Simulation summary

According to HSE, CuPt-ordered Ga0.5Al0.5As has a calculated min. direct gap of 1.695 eV.

According to vdW-DF, a sheet of SiGe3H (chlorine replacing the outermost hydrogen) has a calculated min. direct gap of 0.406 eV.